[PBEsol on HSE06 geometries] rutile TiO2 (P42/mnm), Ru on Ti's site, charge -1, spin 1/2, about D2h symmetry, nucleus: Ru with 6 O at 2.00 to 2.05 Å, part of the defect and with the most spin (remark: not checked against measurements): quadrupolar coupling constant of ruthenium-101 = -105 MHz